Computed values

Within r2SCAN, the (0001) hexagonal Sc2Al surface in P6_3/mmc (outermost layer a half layer of Sc, subsurface ScAl) is found to have a γ_surf of 1.55 J/m^2.
A random alloy of Cu0.875Ag0.125AlSe2 in I-42d was studied in r2SCAN, where its alloy mixing energy E_mix equals 4.7 meV atom⁻¹, its alloy interaction parameter equals 0.171 eV per shared site, its ρ equals 4.80 g/cm^3 and its (V − V_Vegard)/V_Vegard equals -0.1 %.
Within HSE06, the point defect V_O in orthorhombic Li2Mg2(SO4)3 in Pbcn (on the 8d position, fractional coordinates 0.18, 0.17, 0.74) (remark: further charges may be stable) is found to have a (+1/+2) charge transition level above the VBM of 1.58 eV, a (+1/+2) charge transition level below the CBM of 6.19 eV, a (0/+1) charge transition level above the VBM of 1.60 eV and a (0/+1) charge transition level below the CBM of 6.17 eV.
Within DD-RSH-CAM, the point defect V_O in monoclinic RbZn(HSeO3)2Cl in P2/c (Wyckoff site 4g, x = 0.03, y = 0.22, z = 0.93) (remark: further charges may be stable) is found to have a (+1/+2) charge transition level above the VBM of 3.07 eV, a (+1/+2) charge transition level below the CBM of 4.98 eV, a (0/+1) charge transition level above the VBM of 3.55 eV and a (0/+1) charge transition level below the CBM of 4.49 eV.
Within r2SCAN, the (10-10) hexagonal Nb3AlC2 surface in P6_3/mmc (outermost layer 0.5 Al (out of NbAl), subsurface Nb (out of NbC), C (out of NbC), NbAl0.5 (out of NbAl) and NbC) is found to have a displacement of surface aluminum atoms away from the middle of the slab of -0.24 Å.
the (0 0 1) tetragonal BeCdSn2P4 surface in I-4 (outermost layer a half layer of P, subsurface BeSn, from the bulk band edges) was studied in r2SCAN, where its VBM depth below vacuum equals 5.46 eV.
Within r2SCAN, the (1 1 0) orthorhombic AgAlO2 surface in Pna2_1 (outermost layer AlO, subsurface O, from the bulk band edges) is found to have an EA of 5.38 eV.
Ge vacancy in Cu2CdGeTe2Se2 in C2 was studied in r²SCAN+rVV10 with HSE06 band edges (remark: further charges may be stable), where its number of singly occupied orbitals in the +2 charge state equals 0.00, its number of singly occupied orbitals in the 0 charge state equals 0.00, its number of singly occupied orbitals in the -2 charge state equals 2 and its number of singly occupied orbitals in the -3 charge state equals 1.
Within r²SCAN+rVV10, the (0001) 4H(a)-TaSe2 surface (outermost layer Se, subsurface Ta, Se, Se, Ta, Se, Se and Ta) is found to have a surface energy averaged over both terminations of 0.19 J/m^2, an E_cleav of 24.0 meV/Å^2 and a mean surface stress (fxx + fyy)/2 (tension positive) of -0.1 N/m.
Within r²SCAN with HSE06 band edges, Zn on S's site in 10H-ZnS in P63mc (site 2a at 0 0 0.28) is found to have a number of singly occupied orbitals in the +2 charge state of 0.00, a number of singly occupied orbitals in the +1 charge state of 1, a number of singly occupied orbitals in the 0 charge state of 0.00 and a number of singly occupied orbitals in the -1 charge state of 1.
Within r2SCAN, the (0 0 1) orthorhombic Sc3IrO surface in Cmcm (outermost layer a half layer of O, subsurface Sc) is found to have a γ_surf of 1.46 J/m^2.
Within HSE06, the point defect Mo_W in 2H-WS2 (remark: shallow levels aren't counted) is found to have an only thermodynamically stable charge state of 0 e.